Computed values

Crystal & Space group & System & Method & Remark & Result \\
\hline
gaseous SeF2 & - & name: selenium difluoride & binary-encounter-Bethe (BEB) theory on Hartree-Fock orbitals with an ωB97M-V threshold & not checked against measurements & electron-impact ionization rate coefficient (Maxwellian electrons, kT = 2 eV) 1.2e-16 m³/s; electron-impact ionization rate coefficient (Maxwellian electrons, kT = 3 eV) 9.3e-16 m³/s; electron-impact ionization rate coefficient (Maxwellian electrons, kT = 5 eV) 5.7e-15 m³/s; electron-impact ionization rate coefficient (Maxwellian electrons, kT = 10 eV) 3.1e-14 m³/s \\
reaction cyclo[CH(SiH3)CHCHCHCH]* → cyclo[CH(SiH2)CHCHCHCH]* + H* on Si-terminated hexagonal MoSi2(10-11) & - & - & harmonic transition-state theory on optB88-vdW//rev-vdW-DF2 & the same calculation in rev-vdW-DF2 missed its lab check on barriers; the saddle is mainly another motion than the bond's breaking & log10 of the forward rate constant in s⁻¹ (200 °C) 4.4; log10 of the forward rate constant in s⁻¹ (300 °C) 5.6; log10 of the forward rate constant in s⁻¹ (400 °C) 6.5; log10 of the backward rate constant in s⁻¹ (300 °C, per site at unit coverages) 0.4; log10 of the reaction probability per collision from the gas (300 °C) -2.2 \\
non-crystalline In–Ga–Zn oxide with [In]:[Ga]:[Zn] = 1:1:2 & - & Zn atom (bonded to 3 O; 3.46 Å from the defect) at an O vacancy holding two H (charge +2; as one H on metal and a hydroxyl; the missing O was bonded to 1 In, 1 Ga and 2 Zn; nearest metals In at 2.0 Å, Zn at 2.2 Å, Zn at 2.4 Å, Ga at 2.6 Å and Zn at 3.5 Å) & r2SCAN & such values missed their lab check; a learned potential made the glass; includes a lasting rearrangement of the glass & quadrupole coupling C_Q of ⁶⁷Zn 50.4 MHz; field-gradient asymmetry η 0.57 \\
gas-phase dissociation allyl⁻ → CH2CHCH + H⁻ & - & parent molecule: allyl radical & ωB97M-V//ωB97X-D3(BJ) & not checked against measurements & dissociation energy at 0 K 4.38 eV \\
Σ33 (554)[1-10] symmetric tilt grain boundary in fcc Cu & - & - & PBEsol + Landauer transport & the same calculation in r2SCAN missed its lab check & specific resistance 0.114 fΩ m²; mean electron reflection probability 11.3 %; Landauer conductance per area 0.9893 ×10¹⁵ S/m² \\
amorphous InGaZnO4 of low density (5.53 g/cm³) & - & Zn atom (bonded to 4 O at 1.93 to 2.10 Å), defect-free, quenched sample 3 & r2SCAN with semicore states & such values missed their lab check; a learned potential made the glass & quadrupole coupling C_Q of ⁶⁷Zn 22.0 MHz \\
gaseous VO(OMe)2⁺ & - & singlet, cation of: dimethoxooxovanadium & ωB97X-D3(BJ) & - & Hirshfeld charge on the V atom 0.98 e; Hirshfeld charge on the lone O on the central V -0.19 e; Hirshfeld charge on each methoxo ligand 0.10 e \\
a Si dangling bond (backed by three O) near the interface of SiO2 on Si0.5Ge0.5(001) strained to Si & - & 3.6 Å into the amorphous SiO2 from interface 2, total charge 0, reaction: Si• + H2 → Si-H + H & r2SCAN & one path at one site in one model; only H's modes are counted; the same calculation in HSE06 missed its lab check & zero-point correction to the forward barrier (with hydrogen) -0.119 eV; zero-point correction to the forward barrier (with deuterium) -0.084 eV; zero-point correction to the reverse barrier (with hydrogen) -0.062 eV; zero-point correction to the reverse barrier (with deuterium) -0.044 eV; zero-point correction to the reaction energy (with hydrogen) -0.057 eV; zero-point correction to the reaction energy (with deuterium) -0.040 eV \\
4H-silicon carbide & - & (As$_\text{Si}$ + C$_\text{i}$) complex, 4H polytype, charge 0, spin 1/2, on the hexagonal site of Si, about Cs symmetry, nucleus: C with 1 C at 1.40 Å and 3 Si at 1.83 to 1.88 Å, 1.4 Å from the atom with the most spin & r2SCAN on HSE06 geometries & in a test radical the isotropic part was over 25% off the all-electron value & isotropic ¹³C hyperfine coupling a 4.45 MHz; axial ¹³C hyperfine coupling b (A∥ = a + 2b) 12.6 MHz \\
silicon adatom on the mixed hafnium–silicon termination of FeB-type HfSi(110) & - & unreconstructed & RPBE & not checked against measurements; another, rearranged cut of this plane is lower; this ideal face wouldn't be stable in equilibrium & effective formation energy (against the bulk, stoichiometric crystal at 300 °C) -0.17 eV \\
Mg-doped m-Hf$_{0.5}$Zr$_{0.5}$O$_{2}$ (P21/c), 3.12 cat% Mg, with 1.56% compensating O vacancies & - & lattice-matched to the polar phase's (001) plane under +3% biaxial strain, own minimum-energy orientation, cation disorder from a single Zr$_{16}$Hf$_{15}$MgO$_{63}$ SQS & r2SCAN+rVV10 & - & density 7.624 g/cm³; effective polar phonon frequency 338 cm-1 \\
the reaction SiI3OC(CH3)(CHC(CH3)(O))* → SiI2OC(CH3)(CHC(CH3)(O))* + I* on Si-terminated MnP-type RhSi(011) (axes b < a < c) & - & - & rev-vdW-DF2 & this method missed its lab check & energy of the transition state relative to the gas-phase reactant -2.18 eV \\
yttrium aluminum garnet (YAG) & - & Ta$_\text{i}$ defect & DD-RSH-CAM & - & distance from the Ta atom to its nearest neighbour, O (charge +5) 1.84 Å; distance from the Ta atom to its nearest neighbour, O (charge +4) 1.86 Å; distance from the Ta atom to its nearest neighbour, O (charge +3) 1.93 Å; distance from the Ta atom to its nearest neighbour, O (charge +2) 1.87 Å; distance from the Ta atom to its nearest neighbour, O (charge +1) 1.95 Å; distance from the Ta atom to its nearest neighbour, O (charge -1) 2.16 Å \\
c-silicon & - & Mg diffusing interstitially, path: the lowest for long-range travel, charge +2 & HSE06 & the same calculation in r2SCAN missed its lab check & lowest principal value of the saddle's elastic dipole less the ground state's orientation average (positive if it expands the crystal) -2.1 eV; middle principal value of the saddle's elastic dipole less the ground state's orientation average (positive if it expands the crystal) 5.1 eV; highest principal value of the saddle's elastic dipole less the ground state's orientation average (positive if it expands the crystal) 5.1 eV \\
lone Cu adatom on two epitaxial Au monolayers strained to the in-plane lattice of the underlying Ru(0001) & - & - & RPBE & not checked against measurements; the added element's arrangement is assumed & hopping diffusion barrier in the easiest direction 0.190 eV \\
α-Al$_{2}$O$_{3}$(0001)-supported Au_4 cluster (bare support) & - & most stable configuration found, no reaction with the surface & rev-vdW-DF2 & the same calculation in r2SCAN+rVV10 missed its lab check; the flat form isn't level & binding energy per atom against isolated adatoms (positive if bound) 1.27 eV; energy to detach one atom as an isolated adatom 1.78 eV; energy per atom relative to the bulk metal 1.08 eV; binding energy per atom against free atoms (positive if bound) 2.29 eV; energy to split into adsorbed clusters of 2 and 2 atoms 0.88 eV \\
cubic Ir (iridium) & Fm$\bar{3}$m & Re$_\text{Ir}$ defect & r2SCAN & - & relaxation volume (216-site supercell) 0.3 Å³; distance from the defect atom to the nearest Ir atom 2.70 Å; Bader charge of the Re defect atom 0.84 e \\
amorphous In-Zn oxide (In:Zn = 2:1) & - & O atom (bonded to 4 In; 2.46 Å from the defect) at an O vacancy holding two H (charge +2; as one H on metal and a hydroxyl; the missing O was bonded to 4 In; nearest metals In at 2.1 Å, In at 2.2 Å, In at 2.7 Å, In at 3.1 Å and In at 3.5 Å) & HSE06 on r2SCAN geometries & such values missed their lab check; a learned potential made the glass & quadrupole coupling C_Q of ¹⁷O -1.96 MHz \\
non-crystalline In–Ga–Zn oxide with [In]:[Ga]:[Zn] = 4:2:3 & - & O atom (bonded to 1 In, 1 Ga and 2 Zn at 1.85 to 2.29 Å), quenched sample no. 4, free of defects & r2SCAN & such values missed their lab check; a learned potential made the glass; the sign means little, as η is near 1 & quadrupole coupling C_Q of ¹⁷O 2.03 MHz; field-gradient asymmetry η 0.94 \\
cubic Al$_{2}$La & Fd$\bar{3}$m & La$_\text{i}$ defect, one host Al atom pushed out of its lattice position & RPBE + defect scattering theory & not checked against measurements; less reliable, as a host atom has left its site & residual resistivity in the dilute limit 76.3 μΩ cm per at.% \\
H-terminated Si$_{0.5}$Ge$_{0.5}$(100)-(2×1) surface with one H per dimer atom & - & etch step (*Ge)2(*SiH)GeF + HF(g) → (*Ge)2GeF2 + *SiH2 (HF breaking the Ge-Si dimer bond), 1.22 nm² surface cell & transition-state theory on rev-vdW-DF2//r2SCAN+rVV10 & r2SCAN+rVV10 missed its lab check on barriers; one random arrangement of the alloy & log10 of the rate of crossing the barrier in s⁻¹ (from the gas at 1 Torr, per free site, 25 °C) -12.9; log10 of the rate of crossing the barrier in s⁻¹ (from the gas at 1 Torr, per free site, 250 °C) -6.0; log10 of the rate of crossing the barrier in s⁻¹ (from the gas at 1 Torr, per free site, 600 °C) -2.2; log10 of the rate constant of crossing the barrier in s⁻¹ (from the adsorbed state, 25 °C) -9.7; log10 of the rate constant of crossing the barrier in s⁻¹ (from the adsorbed state, 250 °C) -0.1; log10 of the rate constant of crossing the barrier in s⁻¹ (from the adsorbed state, 600 °C) 5.1 \\
monoclinic (P21/c) ZrO2 with Ce on 12.5% of the cation sites & - & stress-free, one quasi-random Zr28Ce4O64 cell & HSE06 & not checked against measurements & shortest edge of the pseudocubic cell 5.208 Å; middle edge of the pseudocubic cell 5.219 Å; longest edge of the pseudocubic cell 5.384 Å \\
hexagonal Ti (titanium) & P6$_{3}$/mmc & O$_\text{i}$ defect, most stable position, O coordination: 6 Ti, O source: O$_{2}$(g) & r2SCAN+rVV10 on rescaled r2SCAN geometries & the same calculation in r2SCAN missed its lab check on heats of solution & solution energy (without zero-point energy) -6.19 eV; solution energy (with zero-point energy from r2SCAN) -6.15 eV \\
monoclinic zirconia & - & Os$_\text{Zr}$ defect, spin-polarized, total moment 2 μB at charge state +2 and 3 μB at charge state +1 & DD-r2SCAN & a lower electronic state was found; such values missed their lab check & relaxation energy (charge +2, from the geometry of charge +1) 1.22 eV; Huang Rhys factor (charge +2, from the geometry of charge +1) 32; effective phonon energy (charge +2, along the +2/+1 configuration coordinate) 34 meV; relaxation energy (charge +1, from the geometry of charge +2) 1.82 eV; Huang Rhys factor (charge +1, from the geometry of charge +2) 69; effective phonon energy (charge +1, along the +2/+1 configuration coordinate) 24 meV \\